With r2SCAN, we obtain for Al solute at the (21-31) twin boundary in hexagonal close-packed Ru (Ru-site substitution at the loosest site, GB area per solute 0.93 nm²) (remark: this method missed its lab check) a solute binding energy relative to a substitutional site in bulk Ru, negative if bound of -0.41 eV.